Simulation summary

Crystal	Symmetry	Case	Method	Volume [Å³/atom]
MgNOSc	P4/mmm, tetragonal	-1.2% uniaxial strain along [001]	WC	10.5